Simulation summary

With r2SCAN, we obtain for orthorhombic Ce₂Ru₃Ge₅ in Ibam a n(Ce 5d) per atom summed over filled states of 2.3, an occupied Ce 5d band centre relative to EF of -2.88 eV, a n(Ce 4f) per atom summed over filled states of 1.1, an occupied Ce 4f band centre relative to EF of -0.41 eV, a n(Ru 4d) per atom summed over filled states of 7.4 and an occupied Ru 4d band centre relative to EF of -2.45 eV.